DFT results

monoclinic Ga2AlP2Sb (#8) was studied in PBEsol, where its lowest zone-center optical phonon frequency (negative if imaginary) equals 68.69 cm^-1. A (101) slab of tetragonal HfGeO4 (hafnium germanate) (#88) (8.8 Å thick film) was studied in r2SCAN+rVV10, where its calculated bandgap equals 3.98 eV. Within r²SCAN, a Nb-on-Zr substitution in tetragonal intermetallic ZrIr2 (#141) (1 out of 8) is found to have a D(E) averaged from about 0.4 eV below to about 0.4 eV above EF of 0.529 states/eV per atom. tetragonal intermetallic La2AgZn3Ga4 (#115) was studied in r²SCAN, where its D(E) averaged from about 0.4 eV below to about 0.4 eV above EF equals 0.342 states/eV per atom. hexagonal gadolinium(III) oxide was studied in PBEsol, where its maximum atom-resolved spin moment equals 6.839 μ_B. Within r²SCAN, LaMnIn5 (P4/mmm) is found to have a D(E) averaged from about 0.4 eV below to about 0.4 eV above EF of 0.494 states/eV per atom, a spin polarization ratio near the Fermi energy of -12.40 % and a maximum atom-resolved spin moment of 3.755 μ_B. Within r²SCAN, cubic KNaLiRhH6 (#216) is found to have a Hill shear modulus of 25.15 GPa, a Young's modulus (Voigt–Reuss–Hill average) of 61.80 GPa, a maximum zone-centre vibrational frequency of the computational cell of 1874 cm^-1, a mixing energy relative to Na2LiRhH6 and K2LiRhH6 in the Fm-3m structure of 15.54 meV/atom, a Poisson's ratio from the Hill-averaged bulk and shear moduli of 0.229 and a longitudinal sound speed in the polycrystalline material of 5.077 km/s. A (100) slab of tetragonal intermetallic BaAu2Sn2 (#129) (4.8 Å thick film) was studied in r²SCAN, where its γ_surf equals 0.60 J m⁻². A neutral vacant Cs site (next to 4 Au, 6 Cs and 4 I) in tetragonal cesium gold iodide Cs3Au2I (#123) (periodic cell with 24 atoms) was studied in HSE06 (remark: doubtful: the cell, or its vacuum, may be too small for this result), where its calculated maximum gap around the Fermi energy equals 0.579 eV. Within r2SCAN+SOC, a (010) slab of orthorhombic Sn2Si3C4Ge (#44) (5.1 Å thick film) is found to have a D(E) averaged from about 0.2 eV below to about 0.2 eV above EF of 0.430 states/eV per atom. A 2D sheet of monoclinic BiSb2GaTe6 (#8) (3 ML) was studied in rVV10, where its cleavage energy Ecl equals 0.44 J m⁻². trigonal intermetallic YScCu2Ga2 (#164) was studied in r2SCAN+D3(BJ)-ATM (remark: doubtful: it includes the strain energy of another functional's geometry), where its formation energy per atom equals -0.60 eV per atom. A (001) slab of monoclinic scandium tungsten carbide Sc2W2C3 (#12) (15.5 Å thick film) was studied in LDA, where its calculated bandgap equals 0.00 eV. Within r²SCAN, monoclinic barium tin lead telluride Ba2Sn3PbTe6 (#8) is found to have a mean bond length at the Pb site for 6-fold coordination of 3.292 Å and a mean bond length at the Sn site for 6-fold coordination of 3.242 Å. Within PBEsol+DMFT, hexagonal intermetallic CaYRh4Sn2 (#187) is found to have a calculated bandgap of 0.00 eV. A (001) slab of tetragonal barium iridium germanide BaIr4Ge6 (#121) (13.4 Å thick film) was studied in r2SCAN+rVV10+SOC, where its γ_surf equals 1.27 J m⁻². Within r²SCAN, cubic intermetallic Ni3In (#221) is found to have a D(E) averaged from about 0.4 eV below to about 0.4 eV above EF of 0.742 states/eV per atom and a maximum atom-resolved spin moment of 0.339 μ_B. A (001) slab of orthorhombic manganese nickel germanide MnNiGe (#62) (10.5 Å thick film) was studied in PBEsol+DMFT, where its maximum long-time d-shell magnetic moment in the paramagnetic phase equals 3.596 μ_B and its largest equal-time local magnetic moment of any d shell equals 3.726 μ_B. Within r²SCAN, rhombohedral zirconium aluminum carbide Zr2AlC (#166) is found to have a D(E) averaged from about 0.2 eV below to about 0.2 eV above EF of 0.301 states/eV per atom and an average band velocity magnitude at EF of 5.282 10⁵ m/s. An Au-on-Ag substitution in chalcopyrite AGS (#122) (1 out of 8) was studied in optB88-vdW, where its calculated maximum gap around the Fermi energy equals 1.063 eV and its calculated gap between the highest occupied and lowest unoccupied levels equals 1.063 eV. When undoped AgGaS2 (chalcopyrite, I-42d) is measured, the band gap is 2.64 eV (298 K, direct). Within HSE06, the (11-20) surface of SrAu2Ga2Sn (P-3m1) (4.5 Å film) is found to have a work function Φ of 3.92 eV. Within r²SCAN, a Ga-on-Ti substitution in A15 Ti3Ir (1 out of 24) is found to have a substitution energy E_sub of -0.36 eV. A (10-10) slab of trigonal cesium bismuth fluoride Cs2BiF6 (#164) (22.4 Å thick film) was studied in LDA, where its work function Φ equals 5.38 eV. The (0001) surface of RhAl3 (P63/mmc) (15.5 Å film) was studied in rev-vdW-DF2, where its calculated bandgap equals 0.00 eV. triclinic InClBr2 (#1) was studied in HSE06+D3, where its calculated Eg (direct) equals 4.156 eV. Within LDA, Cu substituting for Ag in MgY3Ag4 (P4/mmm) (1 in 16) is found to have a D(E) averaged from about 0.4 eV below to about 0.4 eV above EF of 0.759 states/eV per atom. Within HSE06+D3, a 2D sheet of monoclinic InGa5Se5S (#8) (1 layer thick) is found to have a cleavage energy Ecl of 0.20 J m⁻². Within r²SCAN, monoclinic palladium platinum germanide Pd3Pt3Ge8 (#10) is found to have a D(E) averaged from about 0.4 eV below to about 0.4 eV above EF of 0.323 states/eV per atom. A (110) slab of tetragonal mercury antimonide HgSb2 (#141) (8.2 Å thick film) was studied in rMS-RPBEl, where its ionization energy equals 4.19 eV. A Hf-on-Ta substitution in monoclinic intermetallic TaZn2Al5 (#12) (1 out of 4) was studied in r2SCAN+D3(BJ) (remark: doubtful: it includes the strain energy of another functional's geometry), where its substitution energy E_sub equals -0.47 eV. Within r2SCAN+SOC, the (100) surface of WAg (Cmme) (4.7 Å film) is found to have a γ_surf of 1.85 J m⁻². Within PET-OMat-S+D3(BJ) (machine-learned potential), a (100) slab of tetragonal KNaSmTaO5 (#129) (5.7 Å thick film) is found to have a γ_surf of 1.00 J m⁻².